First-principles data

Q: What does RPBE + dilute-defect thermodynamics with r2SCAN vibrations give for Ni on Al's site in Al3Ni [Pnma] (site of multiplicity 8 and symmetry 1) (remark: not checked against measurements)?
A: The base-10 logarithm of the equilibrium number of defects per lattice site at 400 °C in the stoichiometric compound is -6.8, the log10 c_eq (per lattice site) at 400 °C, Al-rich by 0.2 at.% is -12.1 and the log10 c_eq (per lattice site) at 400 °C, Ni-rich by 0.2 at.% is -2.7.

Task: estimate the PBEsol + dilute-defect thermodynamics with r2SCAN vibrations result for interstitial Rh in Rh [Fm-3m] (in an open site, not as a dumbbell, lowest such form found) (remark: not checked against measurements).
Answer: base-10 logarithm of the equilibrium number of defects per lattice site at 400 °C -43.6